First-principles data

## InZnAg3 (#198)
r2SCAN meta-GGA results
atomic volume: 17.8 A^3/atom